Q: What does rVV10 give for C16H22O8 in P-1, No. 2 (at p = 2 GPa) (remark: doubtful: two programs disagree under rVV10)?
A: The hole conductivity effective mass (directional harmonic mean) is 2.147 mₑ.

Q: What does GFN1-xTB (tight binding) give for C1 N4 Si2 in Aea2, No. 41 (remark: doubtful)?
A: The hole conductivity effective mass (directional harmonic mean) is 2.676 mₑ.

Q: What does HSE06 give for Be1 Hg1 Se4 Si1 in I-4, No. 82 (remark: doubtful)?
A: The hole conductivity effective mass (directional harmonic mean) is 0.360 mₑ.

Q: What does HLE16 give for potassium aluminate in Pbca, No. 61 (-1.6% biaxial strain parallel to (001)) (remark: doubtful)?
A: The hole conductivity effective mass (directional harmonic mean) is 4.833 mₑ.

Task: estimate the r²SCAN+rVV10 result for C10H8N2 in P21/c (at 1.5 GPa) (remark: doubtful).
Answer: hole conductivity effective mass (directional harmonic mean) 2.808 mₑ

Q: What does AK13 give for Lu1 S6 Sc1 Y2 in C2/m, No. 12?
A: The hole conductivity effective mass (directional harmonic mean) is 0.813 mₑ.

Task: estimate the GFN1-xTB (tight binding) result for B2PAs in I-42d (+0.8% uniaxial strain along [001]).
Answer: hole conductivity effective mass (directional harmonic mean) 0.224 mₑ, strain energy 0.628 meV per atom and stress along the uniaxial loading direction (positive for tension) 2.026 GPa

Task: estimate the GGA-PBEsol result for Ag6 As1 P1 S6 in R3, No. 146 (at p = 0.5 GPa).
Answer: hole conductivity effective mass (directional harmonic mean) 0.487 mₑ

Q: What does rev-vdW-DF2 give for At2 Cl1 Lu1 in R3m, No. 160?
A: The hole conductivity effective mass (directional harmonic mean) is 0.415 mₑ.

Task: estimate the MS2 result for HfTiO4 in P-4m2 (remark: doubtful).
Answer: hole conductivity effective mass (directional harmonic mean) 1.214 mₑ

Q: What does r²SCAN give for Li3AsO4 in P-43n (+3% biaxial strain in the (001) plane, other dimensions held)?
A: The hole conductivity effective mass (directional harmonic mean) is 1.909 mₑ, the median photon energy of the optical transitions is 10.66 eV, the strain energy is 8.704 meV per atom and the mean in-plane stress σ∥ (positive = tensile) is 4.666 GPa.

Q: What does rVV10 give for CO2 in Pbcn (at 2 GPa) (remark: doubtful)?
A: The hole conductivity effective mass (directional harmonic mean) is 2.423 mₑ.